Simulation summary

Task: estimate the r²SCAN+rVV10 result for Rb$_{2}$KAlP$_{2}$ (rubidium potassium aluminum phosphide) [Ibam, orthorhombic].
Answer: shear modulus 13.6 GPa, E 33.8 GPa, negative ratio of transverse to axial strain 0.24, ρ 2.78 g/cm3, incompressibility K 21.2 GPa and universal elastic anisotropy (A$_{U}$) 0.50

Task: estimate the r²SCAN+rVV10 result for Ba$_{3}$In$_{2}$As$_{4}$ (barium indium arsenide) [C2/c, monoclinic].
Answer: shear modulus 21.6 GPa, E 55.2 GPa, negative ratio of transverse to axial strain 0.28, ρ 5.42 g/cm3, incompressibility K 40.8 GPa and universal elastic anisotropy (A$_{U}$) 0.69

Task: estimate the r2SCAN result for LiGdO$_{2}$ (lithium gadolinium oxide) [Pnma, orthorhombic].
Answer: shear modulus 56.9 GPa, E 147 GPa, negative ratio of transverse to axial strain 0.29, ρ 6.30 g/cm3, incompressibility K 119 GPa and universal elastic anisotropy (A$_{U}$) 0.26

Q: What does r²SCAN+rVV10 give for C$_{14}$H$_{18}$CuMo$_{4}$N$_{10}$O$_{13}$ [P$\bar{1}$, triclinic]?
A: The shear modulus is 14.1 GPa, the E is 36.8 GPa, the negative ratio of transverse to axial strain is 0.31, the ρ is 2.70 g/cm3, the incompressibility K is 29.0 GPa and the universal elastic anisotropy (A$_{U}$) is 1.8.

Q: What does r2SCAN give for CaMgIr2Ga2 [P-3m1]?
A: The shear modulus is 47.5 GPa, the E is 121 GPa, the negative ratio of transverse to axial strain is 0.27, the ρ is 8.92 g/cm3, the incompressibility K is 81.1 GPa and the universal elastic anisotropy (A$_{U}$) is 1.4.

Q: What does r2SCAN give for VW$_{5}$Mo$_{4}$ intermetallic [P4/mmm, tetragonal]?
A: The shear modulus is 134 GPa, the E is 349 GPa, the negative ratio of transverse to axial strain is 0.30, the ρ is 14.5 g/cm3, the incompressibility K is 290 GPa and the universal elastic anisotropy (A$_{U}$) is 0.18.

Task: estimate the r2SCAN result for LiTiTe$_{2}$ (lithium titanium telluride) [P$\bar{3}$m1, trigonal].
Answer: shear modulus 26.4 GPa, E 64.8 GPa, negative ratio of transverse to axial strain 0.23, ρ 5.38 g/cm3, incompressibility K 39.5 GPa and universal elastic anisotropy (A$_{U}$) 0.07

Task: estimate the r2SCAN result for AuTaS$_{2}$ (gold tantalum sulfide) [P6$_{3}$/mmc, hexagonal].
Answer: shear modulus 52.3 GPa, E 137 GPa, negative ratio of transverse to axial strain 0.31, ρ 9.89 g/cm3, incompressibility K 112 GPa and universal elastic anisotropy (A$_{U}$) 1.9

Task: estimate the r2SCAN result for LiSb$_{3}$O$_{4}$Br$_{2}$ [Amm2, orthorhombic].
Answer: shear modulus 28.4 GPa, E 72.2 GPa, negative ratio of transverse to axial strain 0.27, ρ 5.61 g/cm3, incompressibility K 47.1 GPa and universal elastic anisotropy (A$_{U}$) 2.4

Q: What does r2SCAN give for La$_{2}$Ni$_{4}$ZnAs$_{3}$ (lanthanum nickel zinc arsenide) [P$\bar{4}$m2, tetragonal]?
A: The shear modulus is 53.2 GPa, the E is 140 GPa, the negative ratio of transverse to axial strain is 0.31, the ρ is 7.92 g/cm3, the incompressibility K is 123 GPa and the universal elastic anisotropy (A$_{U}$) is 0.40.

Q: What does r2SCAN give for La$_{2}$Mg$_{3}$Ag$_{2}$ intermetallic [C2/m, monoclinic]?
A: The shear modulus is 20.1 GPa, the E is 52.8 GPa, the negative ratio of transverse to axial strain is 0.32, the ρ is 5.22 g/cm3, the incompressibility K is 47.9 GPa and the universal elastic anisotropy (A$_{U}$) is 0.53.

Task: estimate the r²SCAN+U result for ZnNi2F6 [P42/mnm].
Answer: shear modulus 41.5 GPa, E 112 GPa, negative ratio of transverse to axial strain 0.35, ρ 4.85 g/cm3, incompressibility K 121 GPa and universal elastic anisotropy (A$_{U}$) 2.3